Simulation summary

Calculations on a (10-10)-oriented surface of calcium platinum silicide (Ca2Pt8Si) in P-6m2 with the study of adsorption in HSE06+D4 (starting from r²SCAN's structures) yield an adsorption energy of H by HSE06+D4 of -1.35 eV, an adsorption energy of CO by HSE06+D4 of -2.45 eV and an adsorption energy of H less that of CO by HSE06+D4 of 1.10 eV.
With the study of adsorption in HSE06+D4 (starting from r²SCAN's structures), we obtain for the (100) surface of YNi2 in Fd-3m an adsorption energy of H by HSE06+D4 of -1.13 eV.
With the study of adsorption in HSE06+D4 (starting from r²SCAN's structures), we obtain for the (010) surface of NbGaGe in Cmcm an adsorption energy of H by HSE06+D4 of -0.16 eV, an adsorption energy of N by HSE06+D4 of 0.10 eV and an adsorption energy of H less that of N by HSE06+D4 of -0.26 eV.
With the study of adsorption in HSE06+D4 (starting from r²SCAN's structures), we obtain for the (201) surface of Hf4N5 in C2/m an adsorption energy of H by HSE06+D4 of -0.404 eV.
With the study of adsorption in HSE06+D4 (starting from r²SCAN+rVV10's structures), we obtain for 1T-zirconium disulfide (0001) in P-3m1 (slab: large) (remark: at this coverage) an adsorption energy of H by HSE06+D4 of 0.93 eV.
With the study of adsorption in HSE06+D4 (starting from r²SCAN+rVV10's structures), we obtain for Ag2CdSnSe2S2 (010) in Pc (remark: at this coverage) an adsorption energy of H by HSE06+D4 of 1.09 eV.
Calculations on a (110)-oriented surface of strontium tin sulfide (Sr2SnS4) in Ama2 with the study of adsorption in HSE06+D4 (starting from r²SCAN+rVV10's structures) yield an adsorption energy of H by HSE06+D4 of 0.78 eV.
Calculations on a (001)-oriented surface of niobium sulfide (Nb3S2) in I4/mmm with the study of adsorption in HSE06+D4 (starting from r²SCAN's structures) yield an adsorption energy of H by HSE06+D4 of 0.37 eV.
With the study of adsorption in HSE06+D4 (starting from r²SCAN's structures), we obtain for a (100)-oriented surface of tantalum beryllium silicide (Ta2BeSi) in P2_1/m an adsorption energy of H by HSE06+D4 of -1.01 eV.
Calculations on the (100) surface of Nb6InAl in Pm-3 with the study of adsorption in HSE06+D4 (starting from r²SCAN's structures) yield an adsorption energy of H by HSE06+D4 of -1.18 eV.
With the study of adsorption in HSE06+D4 (starting from r²SCAN's structures), we obtain for CuAu-ordered GaSb0.5As0.5 (112) an adsorption energy of H by HSE06+D4 of 0.57 eV.
Calculations on a (010)-oriented surface of titanium niobium carbide (Ti5NbC3) in C2/m with the study of adsorption in HSE06+D4 (starting from r²SCAN's structures) yield an adsorption energy of H by HSE06+D4 of -1.36 eV, an adsorption energy of N by HSE06+D4 of -2.83 eV and an adsorption energy of H less that of N by HSE06+D4 of 1.47 eV.
Calculations on ordered Hf0.75Zr2.25O (11-26) in R32 with the study of adsorption in HSE06+D4 (starting from r²SCAN's structures) yield an adsorption energy of H by HSE06+D4 of -1.53 eV.
Calculations on a (10-14)-oriented surface of calcium cadmium oxide (CaCdO2) in R-3m with the study of adsorption in HSE06+D4 (starting from r²SCAN's structures) (remark: at this coverage) yield an adsorption energy of H by HSE06+D4 of 0.46 eV.
With the study of adsorption in HSE06+D4 (starting from r²SCAN's structures), we obtain for the (10-10) surface of Ti2GaC MAX phase in P63/mmc an adsorption energy of H by HSE06+D4 of -0.869 eV.
With the study of adsorption in HSE06+D4 (starting from r²SCAN's structures), we obtain for the (001) surface of CaRuSi2 in P21/m an adsorption energy of H by HSE06+D4 of -0.14 eV, an adsorption energy of N by HSE06+D4 of -0.88 eV and an adsorption energy of H less that of N by HSE06+D4 of 0.733 eV.
With the study of adsorption in HSE06+D4 (starting from r²SCAN's structures), we obtain for a (211)-oriented surface of La2PdCu3 intermetallic in Pmma an adsorption energy of H by HSE06+D4 of -0.727 eV, an adsorption energy of CO by HSE06+D4 of -1.26 eV and an adsorption energy of H less that of CO by HSE06+D4 of 0.53 eV.
With the study of adsorption in HSE06+D4 (starting from r²SCAN's structures), we obtain for the (100) surface of GdCrO3 in Pnma an adsorption energy of H by HSE06+D4 of -0.48 eV.
With the study of adsorption in HSE06+D4 (starting from r²SCAN's structures), we obtain for a (0001)-oriented surface of potassium gold germanide (K4Au7Ge2) in R-3m an adsorption energy of H by HSE06+D4 of -0.26 eV.
With the study of adsorption in HSE06+D4 (starting from r²SCAN's structures), we obtain for In2(TeO3)3 (100) in Pnma an adsorption energy of H by HSE06+D4 of 0.48 eV.
Calculations on AgIn2AsTe2 (001) in I-4m2 with the study of adsorption in HSE06+D4 (starting from r²SCAN+rVV10's structures) (remark: at this coverage) yield an adsorption energy of H by HSE06+D4 of 1.71 eV.
Calculations on the (301) surface of Pt8In in I4/mmm with the study of adsorption in HSE06+D4 (starting from r²SCAN's structures) yield an adsorption energy of H by HSE06+D4 of -0.76 eV, an adsorption energy of CO by HSE06+D4 of -2.11 eV and an adsorption energy of H less that of CO by HSE06+D4 of 1.35 eV.
With the study of adsorption in HSE06+D4 (starting from r²SCAN's structures), we obtain for L21 TmPd2In (110) an adsorption energy of H by HSE06+D4 of -0.56 eV, an adsorption energy of S by HSE06+D4 of -2.34 eV and an adsorption energy of H less that of S by HSE06+D4 of 1.78 eV.
Calculations on ordered MoTe1.5Se0.5 (11-20) in P3m1 with the study of adsorption in HSE06+D4 (starting from r²SCAN+rVV10's structures) yield an adsorption energy of H by HSE06+D4 of -0.43 eV.
Calculations on a (10-14)-oriented surface of praseodymium titanium nitride (PrTiN2) in R-3m with the study of adsorption in HSE06+D4 (starting from r²SCAN's structures) yield an adsorption energy of H by HSE06+D4 of -0.60 eV, an adsorption energy of N by HSE06+D4 of 0.45 eV and an adsorption energy of H less that of N by HSE06+D4 of -1.05 eV.
Calculations on beta-Mn-type Mo3Al2C (110) with the study of adsorption in HSE06+D4 (starting from r²SCAN's structures) yield an adsorption energy of H by HSE06+D4 of -1.03 eV.
With the study of adsorption in HSE06+D4 (starting from r²SCAN's structures), we obtain for a (0001)-oriented surface of magnesium niobium oxide (Mg3Nb6O11) in P-3m1 an adsorption energy of H by HSE06+D4 of -0.85 eV.
With the study of adsorption in HSE06+D4 (starting from r²SCAN's structures), we obtain for wolframite-type manganese molybdate (010) in P2/c an adsorption energy of H by HSE06+D4 of -0.26 eV.
Calculations on the (0001) surface of InGeSe in R-3m with the study of adsorption in HSE06+D4 (starting from r²SCAN+rVV10's structures) (remark: at this coverage) yield an adsorption energy of H by HSE06+D4 of 1.78 eV.
With the study of adsorption in HSE06+D4 (starting from r²SCAN's structures), we obtain for a (111)-oriented surface of MgRh3 intermetallic in Pm-3m an adsorption energy of H by HSE06+D4 of -0.935 eV.
Calculations on the (01-12) surface of In2Ti5N3 in R-3m with the study of adsorption in HSE06+D4 (starting from r²SCAN's structures) yield an adsorption energy of H by HSE06+D4 of -0.70 eV, an adsorption energy of N by HSE06+D4 of -1.46 eV and an adsorption energy of H less that of N by HSE06+D4 of 0.76 eV.
Calculations on a (110)-oriented surface of titanium niobium carbide (TiNbC) in Imma with the study of adsorption in HSE06+D4 (starting from r²SCAN's structures) yield an adsorption energy of H by HSE06+D4 of -1.07 eV.